| formula | system | method | mean in-plane Young's modulus of the sheet [N/m] |
|---|---|---|---|
| HfSSe | sheet | MACE-MPA-0 (machine-learned potential) | 68.40 |
| boron antimonide (BSb) | sheet | DFT (PBEsol) | 88.95 |
| antimony triselenide (Sb2Se3) | sheet | DFT (PBE) | 65.69 |
| PbBrI | sheet | SevenNet-l3i5 (machine-learned potential) | 13.09 |
| SnO2 | sheet | PBE+D3(BJ) | 118.2 |
| Bi2S3 | sheet | PBEsol+D3 | 68.81 |
| GaSe | sheet | SevenNet-0 (machine-learned potential) | 51.82 |
| germanium monosulfide (GeS) | sheet | DFT (PBE) | 18.01 |
| tin monoselenide (SnSe) | sheet | DFT (PBE) | 26.20 |
| tin(II) sulfide (SnS) | sheet | vdW-DF2 | 42.75 |
| tantalum(IV) sulfide (TaS2) | sheet | PET-MAD-S 1.6 (machine-learned potential) | 86.31 |
| lead(II) iodide (PbI2) | sheet | PET-OMAD-S (machine-learned potential) | 10.28 |